Calculated properties

With SevenNet-0 (machine-learned potential), we obtain for LaFeC2 in Cc a volume of 13.8 Å³ per atom.

With DFT (PBEsol), we obtain for RuWCo2 in #25 (3 + 3 superlattice) a mean distance from W to its 12 nearest neighbours of 2.609 Å.